DFT results

compound, symmetry, system, functional, remark, substitution energy [eV]
Ni3CoFe2B6, "Amm2, #38", "Pd substituting for Ni (Pd_Ni) (site 2 of 2), 1 in 6", PW91, doubtful: it includes the strain energy of another functional's geometry, 1.21
Pt2NbSi3, "Pmc21, #26", "Zn substituting for Si (Zn_Si) (next to 1 Nb, 5 Pt and 2 Si), 1 in 12", PET-OMat-S (machine-learned potential), -, 0.70